V_O plus 2 N replacing 2 neighboring O, near the a-Al2O3/a-InGaZnO4 heterointerface, depth in a-Al2O3 = 2.0 Å, relative to interface 1 / r²SCAN (remark: one site in one model; a metastable level in HSE06; the glass itself may hold the carrier; includes a wider rearrangement of the stack; the same calculation in HSE06 missed its lab check) / thermodynamic charge-state transition energy (+3/+2) measured from the valence band top of amorphous InGaZnO4 0.81 eV / thermodynamic charge-state transition energy (+2/+1) measured from the valence band top of amorphous InGaZnO4 0.63 eV
oxygen vacancy with 2 neighboring O replaced by 2 N near the interface between amorphous SiO2 and amorphous InGaZnO4 (model 2), depth in a-InGaZnO4 = 3.2 Å, relative to interface 1 / TASK (remark: one site in one model; a metastable level in HSE06; the glass itself may hold the carrier; the defect moves or rebonds away from this site; includes a wider rearrangement of the stack; an unsure charge correction; the same calculation in HSE06 missed its lab check) / thermodynamic charge-state transition energy (+4/+3) measured from the valence band top of amorphous InGaZnO4 2.21 eV
an O vacancy with added 2 H near the interface of amorphous HfO2 on amorphous InGaZnO4, 6.3 Å into the amorphous InGaZnO4 from interface 1 / HISS (remark: one site in one model; the glass itself may hold the carrier; the passivant doesn't stay bonded at the defect; a nearby site is lower; a lower state of another sort isn't counted; includes a wider rearrangement of the stack; the same calculation in HSE06 missed its lab check) / thermodynamic charge-state transition energy (+4/+2) measured from the valence band top of amorphous InGaZnO4 2.92 eV